nitrogen substituting for oxygen in amorphous indium gallium zinc oxide (In:Ga:Zn = 10:1:1) (O site with d(O–Ga) = 1.87 Å and d(O–In) = 2.19, 2.31 Å in the defect-free cell) was studied in DD-PBE0 (remark: a learned potential made the glass; not checked against measurements, and a related check on crystals missed; one site in one model), where its transition level below conduction band (+1/-1) equals 0.68 eV and its transition level above valence band (+1/-1) equals 2.09 eV.